Simulation summary

an optimally tuned hybrid (PBE-based, with a spin-orbit correction) run on Ga2Si2O7 (P21/c) finished: calculated difference between the minimum direct gap and the fundamental gap with the optimally tuned hybrid functional = 0.03 eV
an optimally tuned hybrid (PBE-based, with a spin-orbit correction) run on α-magnesium orthogermanate finished: calculated difference between the minimum direct gap and the fundamental gap with the optimally tuned hybrid functional = 0.00 eV
an optimally tuned hybrid (PBE-based, with a spin-orbit correction) run on orthorhombic lithium indium disulfide finished: calculated difference between the minimum direct gap and the fundamental gap with the optimally tuned hybrid functional = 0.00 eV
an optimally tuned hybrid (PBE-based, with a spin-orbit correction) run on K3GeTe3 (C2/c) finished: calculated difference between the minimum direct gap and the fundamental gap with the optimally tuned hybrid functional = 0.01 eV
an optimally tuned hybrid (PBE-based, with a spin-orbit correction) run on Mg2HgCdTe4 (I-42m) finished: calculated difference between the minimum direct gap and the fundamental gap with the optimally tuned hybrid functional = 0.00 eV
an optimally tuned hybrid (PBE-based, with a spin-orbit correction) run on AgCu2PS4 (Pmn21) finished: calculated difference between the minimum direct gap and the fundamental gap with the optimally tuned hybrid functional = 0.17 eV
an optimally tuned hybrid (PBE-based, with a spin-orbit correction) run on silver metaborate (Cc) finished: calculated difference between the minimum direct gap and the fundamental gap with the optimally tuned hybrid functional = 0.06 eV
an optimally tuned hybrid (PBE-based, with a spin-orbit correction) run on Cd4TeSe3 (Pmm2) finished: calculated difference between the minimum direct gap and the fundamental gap with the optimally tuned hybrid functional = 0.00 eV
an optimally tuned hybrid (PBE-based, with a spin-orbit correction) run on YTa3O9 (P21/m) finished: calculated difference between the minimum direct gap and the fundamental gap with the optimally tuned hybrid functional = 0.15 eV
an optimally tuned hybrid (PBE-based, with a spin-orbit correction) run on zincblende indium monophosphide (F-43m) finished: calculated difference between the minimum direct gap and the fundamental gap with the optimally tuned hybrid functional = 0.00 eV
an optimally tuned hybrid (PBE-based, with a spin-orbit correction) run on Ga3AlP4 (I-42m) finished: calculated difference between the minimum direct gap and the fundamental gap with the optimally tuned hybrid functional = 0.02 eV
an optimally tuned hybrid (PBE-based, with a spin-orbit correction) run on 2H-tungsten(IV) selenide finished: calculated difference between the minimum direct gap and the fundamental gap with the optimally tuned hybrid functional = 0.47 eV
an optimally tuned hybrid (PBE-based, with a spin-orbit correction) run on NaGe2N3 (Cmc21) finished: calculated difference between the minimum direct gap and the fundamental gap with the optimally tuned hybrid functional = 0.12 eV
an optimally tuned hybrid (PBE-based, with a spin-orbit correction) run on As2TeSe2 (P21/c) finished: calculated difference between the minimum direct gap and the fundamental gap with the optimally tuned hybrid functional = 0.17 eV
an optimally tuned hybrid (PBE-based, with a spin-orbit correction) run on Ag2MgSiS4 (Pmn21) finished: calculated difference between the minimum direct gap and the fundamental gap with the optimally tuned hybrid functional = 0.00 eV
an optimally tuned hybrid (PBE-based, with a spin-orbit correction) run on GaAlAsP (R3m) finished: calculated difference between the minimum direct gap and the fundamental gap with the optimally tuned hybrid functional = 0.00 eV
an optimally tuned hybrid (PBE-based, with a spin-orbit correction) run on monoclinic GaTe (C2/m) finished: calculated difference between the minimum direct gap and the fundamental gap with the optimally tuned hybrid functional = 0.01 eV
an optimally tuned hybrid (PBE-based, with a spin-orbit correction) run on Ca2Zr3O8 (C2/m) finished: calculated difference between the minimum direct gap and the fundamental gap with the optimally tuned hybrid functional = 0.11 eV
an optimally tuned hybrid (PBE-based, with a spin-orbit correction) run on SrCuScS3 (Cmcm) finished: calculated difference between the minimum direct gap and the fundamental gap with the optimally tuned hybrid functional = 0.24 eV
an optimally tuned hybrid (PBE-based, with a spin-orbit correction) run on K2Ta4O11 (R-3c) finished: calculated difference between the minimum direct gap and the fundamental gap with the optimally tuned hybrid functional = 0.23 eV
an optimally tuned hybrid (PBE-based, with a spin-orbit correction) run on Al2SeO6 (P42/mnm) finished: calculated difference between the minimum direct gap and the fundamental gap with the optimally tuned hybrid functional = 0.00 eV
an optimally tuned hybrid (PBE-based, with a spin-orbit correction) run on La2NbO5 (C2/m) finished: calculated difference between the minimum direct gap and the fundamental gap with the optimally tuned hybrid functional = 0.02 eV
an optimally tuned hybrid (PBE-based, with a spin-orbit correction) run on barium copper tin sulfide (P3121) finished: calculated difference between the minimum direct gap and the fundamental gap with the optimally tuned hybrid functional = 0.01 eV
an optimally tuned hybrid (PBE-based, with a spin-orbit correction) run on Ba2(O2)F2 (C2/m) finished: calculated difference between the minimum direct gap and the fundamental gap with the optimally tuned hybrid functional = 0.00 eV